First-principles data

wurtzite AlN (P6₃mc), pair made of a hafnium-on-aluminum substitution and a scandium-on-aluminum substitution, charge 0, spin 1/2, about C1 symmetry, nucleus: Al with 4 N at 1.88 to 1.89 Å, 5.32 Å from the atom with the most spin; PBEsol on HSE06 geometries; quadrupole coupling eQVzz/h of ²⁷Al 1.71 MHz; net spin on the atom (in its Voronoi cell) 0.006 electrons
sapphire (Al₂O₃), pair made of a carbon-on-oxygen substitution and a carbon-on-oxygen substitution, charge -1, spin 1/2, about C1 symmetry, nucleus: Al with 5 O at 1.85 to 2.05 Å and 1 C at 1.94 Å, 1.94 Å from the atom with the most spin; r2SCAN on HSE06 geometries; quadrupole coupling eQVzz/h of ²⁷Al -13.8 MHz; net spin on the atom (in its Voronoi cell) 0.005 electrons